Al substituting for Rh at the Σ3 (112)[1-10] symmetric tilt grain boundary in RhAl with the CsCl structure, substituting on the most open Rh site, one antisite atom per 0.87 nm² by r2SCAN meta-GGA (remark: not checked against measurements) → energy of the segregated solute minus that of the solute on a substitutional site in bulk RhAl -0.59 eV